Computed values

r2SCAN-D4/SMD//B3LYP-D4 run on the aqueous oxidation of the Si-Si bond of Si(SiH3)F2-SiH3 (a cluster model of silicon) by H2O2, 6 further explicit waters, etchant at 1 mol/L, multistep oxidation (remark: this method missed its lab check; in ωB97M-V/SMD it lies below a neighboring minimum, so is no barrier from that side) finished: Gibbs energy of the first transition state relative to the separated reactants (Si-O forms and H transfer, 25 °C) = 17.6 kJ/mol
ωB97M-V/C-PCM//B3LYP-D4 run on wet-etch step in which liquid water breaks the Si-H bond of the silicon model cluster SiH(SiH3)(OH)-H, +3 explicit H2O, pure H2O, associative (remark: this method missed its lab check; in ωB97M-V/SMD it lies below a neighboring minimum, so is no barrier from that side) finished: Gibbs energy of the first transition state relative to the separated reactants (Si-O forms and 2 H transfers, 25 °C) = 98.1 kJ/mol
ωB97M-V/C-PCM//B3LYP-D4 run on oxidative attack of H2O2 on the Ge–Si bond of the Ge(SiH3)(OH)2–SiH3 cluster model of SiGe in water, stepwise oxidation mechanism, 6 additional explicit waters, etchant concentration 1 mol/L (remark: this method missed its lab check; in ωB97M-V/SMD it lies below a neighboring minimum, so is no barrier from that side) finished: Gibbs energy of the first transition state relative to the separated reactants (Si-O forms and 2 H transfers, 25 °C) = 78.2 kJ/mol, Gibbs energy of the second transition state relative to the separated reactants (H transfer, 25 °C) = 91.6 kJ/mol
ωB97M-V/SMD//B3LYP-D4 run on aqueous-phase scission of the silicon–oxygen bond in Si(GeH3)3-OH (a molecular model for SiGe) by HF, 3 added explicit waters, c(etchant) = 1 mol/L, along the associative path (remark: this method missed its lab check; in ωB97M-V/SMD it lies below a neighboring minimum, so is no barrier from that side) finished: Gibbs energy of the first transition state relative to the separated reactants (Si-F forms and 2 H transfers, 25 °C) = 56.6 kJ/mol
ωB97M-V/SMD//B3LYP-D4 run on the aqueous cleavage of the Si-H bond of SiF3-H by OH⁻ with N(CH3)4⁺, 3 further explicit waters, etchant at 1 mol/L, its parts already together, associative path (remark: this method missed its lab check; no saddle was found, so a constrained structure stands in for it) finished: Gibbs energy of the first transition state relative to the separated reactants (Si-O forms, 25 °C) = 25.3 kJ/mol
r2SCAN-D4/SMD//B3LYP-D4 run on oxidation of the Ge–Ge bond in the Ge model cluster Ge(OH)2F-GeH3 by aqueous H2O2, stepwise oxidation mechanism, 3 additional explicit waters, etchant concentration 1 mol/L (remark: this method missed its lab check; in ωB97M-V/SMD it lies below a neighboring minimum, so is no barrier from that side) finished: Gibbs energy of the first transition state relative to the separated reactants (Ge-O forms and H transfer, 25 °C) = 29.6 kJ/mol
LC-ωPBE-D3(BJ)/SMD//B3LYP-D4 run on oxidative attack of Br2 on the In–As bond of the In(OH)2(H2O)–AsH2 cluster model of InAs in water, stepwise oxidation mechanism, 3 additional explicit waters, etchant concentration 1 mol/L (remark: this method missed its lab check; no saddle was found, so a constrained structure stands in for it; includes the metal's uptake of water; the metal may hold too few waters) finished: Gibbs energy of the first transition state relative to the separated reactants (As-Br forms and Br-Br breaks, 25 °C) = 2.3 kJ/mol
r2SCAN-D4/SMD//B3LYP-D4 run on Ge–Ge bond cleavage by water in the Ge cluster model Ge(GeH3)(OH)2-GeH3 in the aqueous phase, +4 explicit H2O, pure H2O, associative (remark: this method missed its lab check; in ωB97M-V/SMD it lies below a neighboring minimum, so is no barrier from that side) finished: Gibbs energy of the first transition state relative to the separated reactants (Ge-O forms and 2 H transfers, 25 °C) = 70.4 kJ/mol, Gibbs energy of the second transition state relative to the separated reactants (Ge-Ge breaks, 25 °C) = 117.6 kJ/mol, Gibbs energy of the third transition state relative to the separated reactants (H transfer, 25 °C) = 110.5 kJ/mol
PBE0-D3(BJ)/SMD//B3LYP-D4 run on aqueous reaction of the HF2⁻ ion with TaO(OH)2-NHTaO(OH)2 (a model cluster for the oxidised surface of tantalum nitride) that breaks the Ta–N bond, 3 additional explicit waters, etchant concentration 1 mol/L, via initial coordination of the entering group to the metal (remark: this method missed its lab check; includes the metal's uptake of water; the metal may hold too few waters; forms with a further bridge, which can be much lower, were left out) finished: Gibbs energy of the first transition state relative to the separated reactants (Ta-F forms, 25 °C) = -75.6 kJ/mol, Gibbs energy of the first intermediate relative to the separated reactants (with the bond whole and a new group other than water on the metal, 25 °C) = -126.2 kJ/mol, Gibbs energy of the second transition state relative to the separated reactants (Ta-F forms and H transfer, 25 °C) = -97.8 kJ/mol, Gibbs energy of the second intermediate relative to the separated reactants (with the bond whole and a new group other than water on the metal, 25 °C) = -151.2 kJ/mol, Gibbs energy of the third transition state relative to the separated reactants (Ta-N breaks, 25 °C) = -108.1 kJ/mol
r2SCAN-D4/SMD//B3LYP-D4 run on acidic hydrolysis of Si(OH)2F-OH at the Si-O bond by H3O⁺ in aqueous solution, 3 added explicit waters, c(etchant) = 1 mol/L, along the associative path (remark: this method missed its lab check; in ωB97M-V/SMD it lies below a neighboring minimum, so is no barrier from that side; probably too high, as the hydronium must stay beside the bond) finished: Gibbs energy of the first transition state relative to the separated reactants (Si-O forms, 25 °C) = 57.4 kJ/mol, Gibbs energy of the second transition state relative to the separated reactants (H transfer, 25 °C) = 51.6 kJ/mol, Gibbs energy of the third transition state relative to the separated reactants (H transfer, 25 °C) = 53.0 kJ/mol
PBE0-D3(BJ)/SMD//B3LYP-D4 run on Si-H bond breaking by aqueous NH2O⁻ etchant on silicon (Si(SiH3)F2-H cluster model), 3 added explicit waters, c(etchant) = 1 mol/L, along the associative path (remark: this method missed its lab check; in ωB97M-V/SMD it lies below a neighboring minimum, so is no barrier from that side) finished: Gibbs energy of the first transition state relative to the separated reactants (Si-O forms and H transfer, 25 °C) = 23.2 kJ/mol
PBE0-D3(BJ)/SMD//B3LYP-D4 run on aqueous etch step in which H3PO4 cleaves the Si-O bond of SiF2-O in the ring cluster SiF2O(SiH2O) used to model strained SiO2, 3 added explicit waters, c(etchant) = 1 mol/L, along the associative path (remark: this method missed its lab check; no saddle was found, so a constrained structure stands in for it) finished: Gibbs energy of the first transition state relative to the separated reactants (Si-O forms, 25 °C) = 32.9 kJ/mol
r2SCAN-D4/SMD//B3LYP-D4 run on wet-etch step in which aqueous HF2⁻ breaks the Si-O bond of the SiO2 cluster model Si(OSiH3)F2-OSiH3, 4 added explicit waters, c(etchant) = 1 mol/L, along the associative path (remark: this method missed its lab check; in ωB97M-V/SMD it lies below a neighboring minimum, so is no barrier from that side) finished: Gibbs energy of the first transition state relative to the separated reactants (Si-F forms, 25 °C) = 20.7 kJ/mol, Gibbs energy of the third transition state relative to the separated reactants (H transfer, 25 °C) = -18.4 kJ/mol
PBE0-D3(BJ)/SMD//B3LYP-D4 run on oxidative attack of Br2 on the In–P bond of the In(OH)2(H2O)–PH2 cluster model of InP in water, stepwise oxidation mechanism, 3 additional explicit waters, etchant concentration 1 mol/L (remark: this method missed its lab check; no saddle was found, so a constrained structure stands in for it; includes the metal's uptake of water; the metal may hold too few waters) finished: Gibbs energy of the first transition state relative to the separated reactants (P-Br forms and Br-Br breaks, 25 °C) = 10.7 kJ/mol
DLPNO-CCSD(T)/CBS//B3LYP-D4 plus ωB97M-V/SMD solvation run on hydrolysis of the Si–O bond in the SiO2 cluster model SiF3-OSiH3 by H2O in aqueous solution, +2 explicit H2O, pure H2O, associative (remark: this method missed its lab check; no saddle was found, so a constrained structure stands in for it) finished: Gibbs energy of the first transition state relative to the separated reactants (Si-O forms, 25 °C) = 25.1 kJ/mol
ωB97M-V/SMD//B3LYP-D4 run on hydrolysis of the Si–N bond in the SiCN cluster model Si(OH)3-N(CH3)SiH3 by H2O in aqueous solution, +3 explicit H2O, pure H2O, associative (remark: this method missed its lab check; in ωB97M-V/SMD it lies below a neighboring minimum, so is no barrier from that side) finished: Gibbs energy of the first transition state relative to the separated reactants (Si-O forms, 25 °C) = 74.4 kJ/mol
PBE0-D3(BJ)/SMD//B3LYP-D4 run on the aqueous oxidation of the Ge-Si bond of Ge(SiH3)F2-SiH3 (a cluster model of SiGe) by HO2⁻, 3 further explicit waters, etchant at 1 mol/L, multistep oxidation (remark: this method missed its lab check; no saddle was found, so a constrained structure stands in for it) finished: Gibbs energy of the first transition state relative to the separated reactants (Ge-O forms, 25 °C) = 19.4 kJ/mol, Gibbs energy of the third transition state relative to the separated reactants (Ge-Si breaks, 25 °C) = 2.6 kJ/mol
LC-ωPBE-D3(BJ)/SMD//B3LYP-D4 run on reaction of HF2⁻ with SiF3-CF3 in water that breaks the Si-C bond (cluster model of an as-made or post-plasma low-k film), 3 added explicit waters, c(etchant) = 1 mol/L, along the associative path (remark: this method missed its lab check; no saddle was found, so a constrained structure stands in for it) finished: Gibbs energy of the first transition state relative to the separated reactants (Si-F forms, 25 °C) = 32.0 kJ/mol
ωB97M-V/C-PCM//B3LYP-D4 run on splitting of Si(CH3)2(OH)–OSiH3 (a cluster mimicking low-k organosilica) at the Si–O bond by H2PO4⁻ under aqueous conditions, 3 added explicit waters, c(etchant) = 1 mol/L, along the associative path (remark: this method missed its lab check; in ωB97M-V/SMD it lies below a neighboring minimum, so is no barrier from that side) finished: Gibbs energy of the first transition state relative to the separated reactants (Si-O forms and H transfer, 25 °C) = 90.6 kJ/mol
r2SCAN-D4/SMD//B3LYP-D4 run on aqueous oxidation of the Si-Si bond of SiF3-SiH2CH3 (a cluster model of carbon-doped silicon) by H2O2, stepwise oxidation mechanism, 3 additional explicit waters, etchant concentration 1 mol/L (remark: this method missed its lab check; in ωB97M-V/SMD it lies below a neighboring minimum, so is no barrier from that side) finished: Gibbs energy of the first transition state relative to the separated reactants (Si-O forms and H transfer, 25 °C) = 22.3 kJ/mol
r2SCAN-D4/SMD//B3LYP-D4 run on wet-etch cleavage of the Si-O bond of Si(CH2SiH3)(OH)2-OSiH3 by HF2⁻ in water (cluster stand-in for a low-k film or silane monolayer), 3 added explicit waters, c(etchant) = 1 mol/L, along the associative path (remark: this method missed its lab check) finished: Gibbs energy of the first transition state relative to the separated reactants (Si-F forms, 25 °C) = 46.4 kJ/mol, Gibbs energy of the intermediate relative to the separated reactants (adduct, 25 °C) = 35.0 kJ/mol, Gibbs energy of the second transition state relative to the separated reactants (Si-O breaks and H transfer, 25 °C) = 51.8 kJ/mol
ωB97M-V/SMD//B3LYP-D4 run on wet-etch step in which aqueous HF2⁻ breaks the Si-N bond of the SiBN cluster model SiF3-NHBH2, 3 added explicit waters, c(etchant) = 1 mol/L, along the associative path (remark: this method missed its lab check; no saddle was found, so a constrained structure stands in for it) finished: Gibbs energy of the first transition state relative to the separated reactants (Si-F forms, 25 °C) = 27.0 kJ/mol